Computed values

FeIr4Mg3 (P4/mmm) was studied in HSE06 (remark: without LO-TO splitting), where its highest phonon wavenumber at q = 0 (without LO–TO splitting) equals 373 1/cm.
MgCd₂Zn₂O₅ (P1) (Cm ordering) was studied in PBEsol, where its average volume per atom equals 13.4 Å³ per atom.
V₄MnRu (P4/mmm) (applied [100]–[001] shear of +1.5%) was studied in r²SCAN, where its D(E) averaged from about 0.2 eV below to about 0.2 eV above EF equals 0.569 states/eV per atom, its E_strained − E_unstrained equals 0.870 meV atom⁻¹ and its shear stress component equals 1.475 GPa.
Within evGW0@r2SCAN, Zr₄Se₂TeS₅ (Cm) is found to have a theoretical minimum vertical band gap of 1.106 eV.